Calculated properties

crystal	space group	case	method	remark	result
aluminum and yttrium co-doped monoclinic ZrO2 (P21/c) on 6.25% and 6.25% of cation sites respectively, with 3.12% of O sites vacant for charge compensation	-	stress-free, Zr28Al2Y2O62 SQS supercell, one configuration	r²SCAN	not checked against measurements	minimum pseudocubic lattice parameter 5.181 Å; intermediate edge length of the pseudocubic cell 5.203 Å; longest pseudocubic lattice parameter 5.329 Å
wurtzite AlN co-doped with Mg (16.7% of cation sites) and Ta (8.33% of cation sites)	-	(0001) thin film under +3% biaxial strain, one quasirandom Al36Mg8Ta4N48 supercell	LDA	not checked against measurements	longitudinal wave velocity along the c axis at constant electric displacement 7.99 km/s
ZnO (wurtzite), Mg content 50% of cation sites	-	(0001) layer biaxially strained by +3%, one quasi-random Zn24Mg24O48 structure, one polar domain	LDA	the same calculation in r2SCAN+rVV10 missed its lab check	effective thin-film piezoelectric coefficient d33,f (substrate-clamped, along the surface normal) 30.91 pm/V
Pt(111) (clean surface)	-	ordered monolayer of the thiol C11H24S (R-SH → RS* + ½ H2, R = undecyl), 3.75 molecules/nm², 1 per cell	BEEF-vdW on rev-vdW-DF2 geometries	this kind of calculation missed its lab check; such changes were mostly too negative	work-function modification Δϕ due to the coating -1.91 eV
an isolated pair of neutral Cr and Pt atoms	-	lowest electronic state found, head-on collision, by centre-of-mass energy	scalar-relativistic Hartree-Fock	not checked against measurements; lacks spin-orbit coupling, which matters here	minimum approach distance at an energy of 3 eV 1.893 Å; minimum approach distance at an energy of 10 eV 1.623 Å; minimum approach distance at an energy of 30 eV 1.357 Å; minimum approach distance at an energy of 100 eV 1.084 Å
single Mo adatom on Si(100)-(2×1):F (1 F per Si dimer atom)	-	allowing chemical reaction with the surface	r²SCAN+rVV10	this method missed its lab check; an atom lies within the surface; it reacts with the surface, and a lower structure may well be missing	single-atom adsorption strength relative to the gas-phase atom (higher = more strongly bound) 2.85 eV
monoclinic HfO2	P2_1/c	B at an interstitial site, most stable geometry for each charge state	DD-r²SCAN	not checked against measurements	(+/-) transition level above the valence band 5.37 eV; linear pressure coefficient of ε(+1/-1) − E_VBM -2 meV/GPa; ∂(E_CBM − ε(+1/-1))/∂P 9 meV/GPa
monoclinic (P21/c) ZrO2 with Zn on 3.12% of the cation sites and compensating vacancies on 1.56% of the O sites	-	stress-free, one quasi-random Zr31ZnO63 cell	r²SCAN+rVV10	-	orientationally averaged static dielectric constant, clamped cell 19.6; lowest principal clamped static permittivity ε^S 16.2; ε_2^S (static, ε_1^S ≤ ε_2^S ≤ ε_3^S, principal values) 20.6; ε_max^S (static, largest principal value) 21.9
the gas-phase dissociation PdI2 → PdI + I	-	-	r²SCAN-D4//ωB97X-D3(BJ)	not checked against measurements; includes a large, rough spin-orbit shift	energy required to break the bond at T = 0 K 1.85 eV
adsorbate-free Ru (0001) facet	-	surface Ru atom (bonded to 9 Ru, and to C of the adsorbate; level with the adsorbate-free surface's top heavy atom; one of 3 alike) beside reacted Hf(MeCp)2Me(OMe) (split into C13H17HfO (on Ru) and CH3 (on Ru)), at a coverage of 0.63/nm²	PBEsol ΔSCF on r²SCAN+rVV10 geometries	its lab check passed, but had no case like this; other products may be lower	Ru 3d5/2 binding energy (referenced to the Fermi level, calibrated to one measured line) 279.73 eV; Ru 3d5/2 core-level shift with respect to the substrate line -0.27 eV
amorphous oxide with a metal composition of In:Ga:Zn = 1:2:1	-	In atom (bonded to 5 O at 2.10 to 2.20 Å), non-defective cell, melt-quench realization 1	LAK on r²SCAN geometries	such values missed their lab check, which had only other elements; a learned potential made the glass	QCC C_Q for In-115 231 MHz
amorphous SiO2 with 4.1 OH per nm²	-	reaction O-H* + SiH3Me → O-SiH2Me* + H2 (SiH3Me = methylsilane), 1.45 nm² cell, gas at 10 Pa	transition-state theory on ωB97M-V//r²SCAN+rVV10	r2SCAN+rVV10 missed its lab check on sticking probabilities; one patch of a glass that a learned potential made; the slab has a lower form	Arrhenius activation energy at 250 °C, relative to the adsorbed state 1.61 eV; log10 k_fwd (k_fwd in s⁻¹, adsorbed reactant) at 250 °C -4.7; log k_b (base 10, backward reaction, s⁻¹) at 250 °C -14.2; log10 of the probability of reaction per gas-surface collision at 250 °C -15.7
free pair of neutral indium and tellurium atoms	-	lowest electronic state found, relative to the separated-atom limit	scalar-relativistic ωB97M-V	not checked against measurements	interatomic potential at 0.8 Å 727.4 eV; interatomic potential at 0.9 Å 465.3 eV; interatomic potential at 1 Å 295.1 eV; interatomic potential at 1.1 Å 187.5 eV; interatomic potential at 1.2 Å 120.2 eV; interatomic potential at 1.3 Å 78.00 eV
gas-phase ion-pair formation e⁻ + In(OMe)3 → In(OMe)2⁻ + OCH3⁺ (rearranged) + e⁻	-	-	B2GP-PLYP-D3(BJ)//ωB97X-D3(BJ)	not checked against measurements	0 K thermochemical limit for the reaction 7.44 eV
gaseous [AlI3]2	-	-	PBE0-D3(BJ)	-	shortest Al-I bond in the coordination sphere of the central atom 2.467 Å; longest Al–I distance from central atom to ligand 2.659 Å; partial charge on the central Al from IAO population analysis 0.36 e; atoms-in-molecules (AIM) charge of the central Al atom 2.17 e; d(M···M), M = central atom 3.505 Å
N on O's site in amorphous In-Ga-Zn oxide (In:Ga:Zn = 5:1:3)	-	at an O site originally bonded to In at 2.07 Å, Zn at 2.15 Å, In at 2.23 Å, In at 2.34 Å	r²SCAN	a learned potential made the glass; not checked against measurements, and a related check on crystals missed; the RPA puts such levels lower in energy; one site in one model; may include the glass's own relaxation; in a larger cell the conduction band may take its electrons	(+/-) transition level below the conduction band 0.30 eV
intermediate in the aqueous cleavage of the Si-O bond of Si(OSiH3)F2-OSiH3 (a cluster model of SiO2) by acetic acid	-	3 further explicit waters, etchant at 1 mol/L, associative path; at this point: adduct	B3LYP-D4/C-PCM	-	interatomic distance r(Si-O) for the bond to the departing group 1.660 Å
gas-phase dissociative electron attachment e⁻ + Pt(MeCp)Me → PtMe⁻ + MeCp	-	-	r²SCAN-D4//ωB97X-D3(BJ)	not checked against measurements; a ground state's spin is unsure	0 K thermochemical limit for the reaction 0.96 eV
gas-phase reaction CoCp2 + NH3 → CoCp(NH2) + CpH	-	-	CCSD(T)//PBE0-D3(BJ)	not checked against measurements; the saddle lies below the separated products; a ground state's spin is unsure; a large T1 diagnostic; the products need a change of spin; the barrier from the reactants' complex may be much higher	ΔH‡ (298 K), one step, relative to separated reactants 157.3 kJ/mol
amorphous oxide with a metal composition of In:Ga:Zn = 4:1:1	-	O atom (bonded to 1 In and 2 Ga; to 2 In and 2 Ga without the defect; 3.56 Å from the defect) at an O vacancy holding two H (charge 0; as two H on metals; the missing O was bonded to 3 In and 1 Ga; nearest metals In at 2.2 Å, In at 2.2 Å, In at 2.2 Å, Ga at 2.3 Å and In at 3.1 Å)	HSE06 on r²SCAN geometries	such values missed their lab check; a learned potential made the glass	¹⁷O quadrupolar coupling constant C_Q 4.59 MHz
bare W(110)	-	dichlorobis(cyclopentadienyl)hafnium adsorbed on a full inhibitor layer of butanethiol (bound by BuSH → C4H9* + S* + ½ H2; 2.7 per nm²), less one molecule per cell,, 1.48 nm² cell	transition-state theory on r²SCAN+rVV10	not checked against measurements; the inhibitors move aside, over an unknown barrier; with estimated vibrations	Arrhenius E_des for intact molecular desorption at 250 °C 0.97 eV; log10 of the frequency factor for molecular desorption in s⁻¹ at 250 °C 18.8; log10 of the first-order rate constant for molecular desorption in s⁻¹ at 150 °C 7.2; log10 of the first-order rate constant for molecular desorption in s⁻¹ at 250 °C 9.4; log10 of the first-order rate constant for molecular desorption in s⁻¹ at 350 °C 10.9
polar orthorhombic ZrO2	-	Ag at the Zr position, atoms exchanged with reservoirs of the pure elements	HSE	a hybrid suits this metal reservoir poorly; not checked against measurements	formation energy E_f of the defect with charge -3 for a Fermi level at the top of the valence band 19.13 eV
CoSi	P2_13	freestanding (100) thin film (t = 0.66 nm), thickness: 12 atomic layers, termination on both faces: Co/Si cut 0.87 Å above the next Co/Si layer, temperature: 300 K, current direction: more conductive in-plane <100>, projection: atomic spheres	r²SCAN	magnetic here, unlike the bulk, perhaps spuriously; functionals differ widely on its moments	relative contribution of atomic layer 7 from the top (silicon) to the ballistic conductance 1.1 %; relative contribution of atomic layer 8 from the top (cobalt) to the ballistic conductance 10.8 %; relative contribution of atomic layer 9 from the top (cobalt) to the ballistic conductance 18.6 %; relative contribution of atomic layer 10 from the top (silicon) to the ballistic conductance 3.2 %; relative contribution of atomic layer 11 from the top (silicon) to the ballistic conductance 2.0 %; relative contribution of atomic layer 12 from the top (cobalt) to the ballistic conductance 15.6 %
ordered Hf0.5Zr0.5O2	Pc	Ge at the Hf position, polar orthorhombic phase, Hf and Zr in alternate (001) planes, charge -1, spin 1/2, about C1 symmetry, nucleus: Ge with 3 O at 1.85 to 1.93 Å, part of the defect and with the most spin	HSE	this charge is never the stable one; the sign means little, as η is near 1	e²qQ/h of ⁷³Ge -28.8 MHz; η_Q 0.99